Calculated properties

Crystal & Case & Functional & Remark & +1/0 trap level above the valence band edge of 4H-SiC [eV] \\
\hline
Ti_Si near the interface of SiO₂ with the polar (0001) and (000-1) faces of 4H-SiC & SiO₂ on carbon-face (0001̄) 4H-SiC, site in the SiC 1.3 Å away from interface 2, with 4 nearest-neighbour C & HISS & one site in one model & 0.32 \\